formula	symmetry	method	volume per atom [Å³ per atom]
In2PdSn	P3m1	GGA-PBE	23.9